First-principles data

We ran DFT-r2SCAN on CdZn$_{4}$Se$_{4}$Te in R3m (+2% biaxial strain in the (0001) plane) and found that its strain energy is 6.306 meV atom⁻¹ and its mean in-plane stress σ$_{∥}$ (positive = tensile) is 2.061 GPa.
When Pb$_{7}$S$_{3}$Se$_{3}$Te in R3m (+2% biaxial strain in the (0001) plane) is calculated with SevenNet-0 (machine-learned potential), the strain energy is 3.740 meV atom⁻¹ and the mean in-plane stress σ$_{∥}$ (positive = tensile) is 0.997 GPa.
When InGaAl3P5 in R3m (+1.2% biaxial strain in the (0001) plane) is calculated with GFN1-xTB (tight binding), the strain energy is 2.772 meV atom⁻¹ and the mean in-plane stress σ$_{∥}$ (positive = tensile) is 1.614 GPa.
When CaAu$_{2}$Sn$_{7}$ intermetallic in I4/mmm (+2.25% uniaxial strain along [001]) is calculated with DFT-PBEsol (remark: doubtful), the strain energy is 0.628 meV atom⁻¹.
We ran PET-OMat-S (machine-learned potential) on FeTi$_{2}$Ga$_{2}$ intermetallic in P4/mbm (+1.5% biaxial strain in the (001) plane) and found that its strain energy is 3.459 meV atom⁻¹ and its mean in-plane stress σ$_{∥}$ (positive = tensile) is 2.518 GPa.
We ran PET-OMAD-S (machine-learned potential) on ZrTaNb$_{6}$ intermetallic in Amm2 (+3.6% shear strain between [001] and [010]) and found that its strain energy is 0.921 meV atom⁻¹ and its stress in shear is 0.458 GPa.
When TaW$_{7}$ intermetallic in C2/m (-1.6% uniaxial strain along [100]) is calculated with GFN1-xTB (tight binding), the strain energy is 7.687 meV atom⁻¹ and the uniaxial stress σ (positive in tension) is -9.633 GPa.
When strontium zinc arsenide (Sr$_{2}$Zn$_{2}$As$_{3}$) in C2/m (-2.4% biaxial strain in the (001) plane) is calculated with DFT-r2SCAN, the strain energy is 10.83 meV atom⁻¹ and the mean in-plane stress σ$_{∥}$ (positive = tensile) is -2.984 GPa.
We ran DFT-r2SCAN on Mg2HfBiO6 in R3 (+2.4% biaxial strain in the (0001) plane) (remark: doubtful) and found that its strain energy is 12.47 meV atom⁻¹.
When Hf$_{3}$FeRh$_{2}$ intermetallic in P4/mmm (+2.4% biaxial strain in the (001) plane, other dimensions held) is calculated with MACE-MPA-0 (machine-learned potential), the strain energy is 18.97 meV atom⁻¹ and the mean in-plane stress σ$_{∥}$ (positive = tensile) is 7.213 GPa.
We ran MACE-MPA-0 (machine-learned potential) on FeCuC5N6O in I4mm (-0.8% biaxial strain in the (110) plane) and found that its strain energy is 0.461 meV atom⁻¹ and its mean in-plane stress σ$_{∥}$ (positive = tensile) is -0.466 GPa.
When K2AgCl in Cmcm (+6.75% shear strain between [001] and [100]) is calculated with MACE-MPA-0 (machine-learned potential), the strain energy is 3.333 meV atom⁻¹ and the stress in shear is 0.458 GPa.
We ran CHGNet 0.3.0 (machine-learned potential) on Au$_{2}$Co$_{2}$TeO$_{6}$ in C2/m (+4.5% biaxial strain in the (010) plane, other dimensions held) and found that its strain energy is 26.05 meV atom⁻¹ and its mean in-plane stress σ$_{∥}$ (positive = tensile) is 5.638 GPa.
We ran MS2 on GaAlPAs in Pmm2 (-1% biaxial strain in the (001) plane) and found that its strain energy is 1.827 meV atom⁻¹ and its mean in-plane stress σ$_{∥}$ (positive = tensile) is -1.364 GPa.
When CrRu$_{3}$ intermetallic in Pm$\bar{3}$m (+2.4% uniaxial strain along [001], other dimensions held) is calculated with PET-OMat-S (machine-learned potential), the strain energy is 8.331 meV atom⁻¹ and the uniaxial stress σ (positive in tension) is 8.205 GPa.
When wolfram in Pm$\bar{3}$n (-2% uniaxial strain along [111]) is calculated with DFT-r2SCAN, the strain energy is 6.182 meV atom⁻¹ and the uniaxial stress σ (positive in tension) is -5.965 GPa.